At the DFT (r2SCAN) level, Cs2(NO2)(NO3) in Ima2 shows a valence-band separation E_v1 − E_v2 of 0.00 eV.

At the DFT (r2SCAN) level, CsRbCdPb in P21/m shows a valence-band separation E_v1 − E_v2 of 0.18 eV.

According to DFT (r2SCAN), Ga(SO4)F in C2/c has a valence-band separation E_v1 − E_v2 of 0.19 eV.

At the DFT (r2SCAN) level, SrGa2As2O7 in R32 shows a valence-band separation E_v1 − E_v2 of 0.02 eV.

At the DFT (r2SCAN) level, KBeAcF6 in P21/m shows a valence-band separation E_v1 − E_v2 of 0.00 eV.

At the DFT (r2SCAN) level, Na9ScMo6O24 in R-3 shows a valence-band separation E_v1 − E_v2 of 0.00 eV.

At the r2SCAN+rVV10 level, Cs2LiInSb2 in Ibam shows a valence-band separation E_v1 − E_v2 of 0.10 eV.

According to r2SCAN+rVV10, Ba2LaAlS5 in Cmc21 has a valence-band separation E_v1 − E_v2 of 0.00 eV.

According to r2SCAN+rVV10, K3NdTb2Te6 in C2/m has a valence-band separation E_v1 − E_v2 of 0.00 eV.

According to r2SCAN+rVV10, K5AuP2 in P63/mmc has a valence-band separation E_v1 − E_v2 of 0.00 eV.

According to DFT (r2SCAN), CsHo(SeO4)2 in P-3 has a valence-band separation E_v1 − E_v2 of 0.00 eV.

At the DFT (r2SCAN) level, LiHoS2 in R-3m shows a valence-band separation E_v1 − E_v2 of 0.05 eV.

At the DFT (r2SCAN) level, CaPbLa2O6 in R3 shows a valence-band separation E_v1 − E_v2 of 0.08 eV.

According to DFT (r2SCAN), KPr(SeO4)2 in P21/c has a valence-band separation E_v1 − E_v2 of 0.00 eV.

According to DFT (r2SCAN), Sr2CaO3 in P-3m1 has a valence-band separation E_v1 − E_v2 of 0.00 eV.

According to r2SCAN+rVV10, (H3O)TcO4 in P1 has a valence-band separation E_v1 − E_v2 of 0.04 eV.

At the DFT (r2SCAN) level, Tl3Cd2F7 in I4/mmm shows a valence-band separation E_v1 − E_v2 of 0.02 eV.

According to r2SCAN+rVV10, C4H14Br2N2 in P21/c has a valence-band separation E_v1 − E_v2 of 0.03 eV.

According to DFT (r2SCAN), TmScGe2O7 in C2 has a valence-band separation E_v1 − E_v2 of 0.06 eV.

According to DFT (r2SCAN), ZrS2 in Fd-3m has a valence-band separation E_v1 − E_v2 of 0.00 eV.

At the r2SCAN+rVV10 level, Cs3Hg2Br7 in Cmmm shows a valence-band separation E_v1 − E_v2 of 0.04 eV.

According to r2SCAN+rVV10, Ca[B(OH)4]2·2H2O in P2/c has a valence-band separation E_v1 − E_v2 of 0.00 eV.

At the DFT (r2SCAN) level, LaAgCdAs2 in P3m1 shows a valence-band separation E_v1 − E_v2 of 0.00 eV.

At the DFT (r2SCAN) level, RuTeSe in P21/c shows a valence-band separation E_v1 − E_v2 of 0.25 eV.